DFT results

compound  symmetry  system  functional  remark  result
InGaZnO4  P2/m, monoclinic  lithium–gallium complex (Li(Zn)–Ga(Zn)), cation-ordered structure, lowest-energy configuration for each charge state  HSEsol  not checked against measurements  Ω_rel at q = 0 -4.3 Å³; formation energy sensitivity to equibiaxial tensile strain in the (001) plane for the defect with charge 0, ∂E_form/∂ε 34 meV/%; formation energy change per unit tensile strain under [100] uniaxial stress, defect charge 0 13 meV/%
fluorinated bixbyite Y2O3(111), with 3.1 F per nm²  -  reaction Y* + 3 F* + 2 SiCl4(g) → Y vacancy + YFCl2(g) + 2 SiFCl3(g) at a top Y atom (originally bonded to 3 O and 3 F), 1.94 nm² cell  rev-vdW-DF2//r2SCAN+rVV10  r2SCAN+rVV10 missed its lab check on which materials etch  overall reaction energy per removed atom 7.08 eV